PBE+D3 gives Ga6AsSb5 (space group Cm) (on the lattice of In6AsSb5) a calculated VBM–CBM gap of 0.00 eV.
MACE-MPA-0+D3(BJ) (machine-learned potential) predicts that In2PAs (space group Pmm2) has a V/N of 27.2 Å³/atom.